Simulation summary

Formula, Space group, Method, Remark, Elastic constant (C11) [GPa], Elastic constant (C12) [GPa], Elastic constant (C13) [GPa], Elastic constant (C22) [GPa], Elastic constant (C23) [GPa], Elastic constant (C33) [GPa]
Sr2Ir2Si, C2/c, r²SCAN, -, 143, 77.4, 80.9, 112, 61.1, 149
Cu₂MoO₅, C2/m, r²SCAN, -, 108, 46.1, 68.5, 99.8, 49.3, 165
YSc₂S₄, Cmcm, r²SCAN, -, 178, 59.3, 52.1, 136, 61.4, 142
SrMnF5, C2/c, r2SCAN+U, elastically unstable, 113, 32.9, 54.3, 36.5, 36.7, 98.7